DFT results

interstitial H near the interface of amorphous Al2O3 on amorphous InGa3Zn2O8, 2.4 Å into the amorphous Al2O3 from interface 2, bonded to 1 O at charge +1, bonded to 2 Al at charge -1; HISS (remark: one site in one model; one charge is only metastable; the same calculation in HSE06 missed its lab check); trap energy ET − EV for the +1/0 transition, with respect to the a-InGa3Zn2O8 valence band 6.59 eV; trap energy ET − EV for the +1/-1 transition, with respect to the a-InGa3Zn2O8 valence band 4.73 eV
O vacancy with added N near the amorphous HfO2/amorphous InGa3Zn2O8 interface, a-HfO2 side of interface 1, d = 0.2 Å; HISS (remark: one site in one model; one charge is only metastable; the glass itself may hold the carrier; includes a wider rearrangement of the stack; its depth differs with its charge; the same calculation in HSE06 missed its lab check); trap energy ET − EV for the +2/+1 transition, with respect to the a-InGa3Zn2O8 valence band 4.04 eV